DFT results

* Cu11V6O26 in P-1: r²SCAN+U shear modulus G 44 GPa, Young's modulus (Y) 113 GPa
* Mg4TeSe2S in R-3m: r²SCAN+rVV10 shear modulus G 45 GPa, Young's modulus (Y) 110 GPa
* KSbO3-type La3Ir3O11: DFT (r2SCAN) shear modulus G 57 GPa, Young's modulus (Y) 153 GPa
* Sc2Rh5P2 in P4/mmm: r²SCAN+rVV10 shear modulus G 95 GPa, Young's modulus (Y) 245 GPa
* intermetallic Ti2MnBe in Fm-3m: DFT (r2SCAN) shear modulus G 71 GPa, Young's modulus (Y) 187 GPa
* BiPd2O4 (bismuth palladium oxide) in P-1: DFT (r2SCAN) shear modulus G 51 GPa, Young's modulus (Y) 131 GPa
* BaGa4O7 in C2/c: DFT (r2SCAN) shear modulus G 37 GPa, Young's modulus (Y) 99 GPa
* intermetallic Y3Ni4Ga4 in Immm: DFT (r2SCAN) shear modulus G 32 GPa, Young's modulus (Y) 88 GPa
* Sr3(BO3)As in P63/mmc: DFT (r2SCAN) shear modulus G 41 GPa, Young's modulus (Y) 100 GPa
* Y5SiS4 in I4/m: DFT (r2SCAN) shear modulus G 57 GPa, Young's modulus (Y) 141 GPa
* ZnGeBiAs in I2_12_12_1: r²SCAN+rVV10 shear modulus G 29 GPa, Young's modulus (Y) 73 GPa
* ordered AgIn0.5Ga0.5O2 in P-3m1: DFT (r2SCAN) shear modulus G 35 GPa, Young's modulus (Y) 98 GPa
* V8O (vanadium oxide) in P4_2/mnm: r²SCAN+rVV10 shear modulus G 73 GPa, Young's modulus (Y) 196 GPa
* ordered Mg0.5Hg0.5SiP2 in I-4: r²SCAN+rVV10 shear modulus G 41 GPa, Young's modulus (Y) 105 GPa
* intermetallic Hf3Ga2 in P4/mbm: DFT-PBEsol shear modulus G 76 GPa, Young's modulus (Y) 192 GPa
* intermetallic Li2IrGa in F-43m: DFT (r2SCAN) shear modulus G 45 GPa, Young's modulus (Y) 119 GPa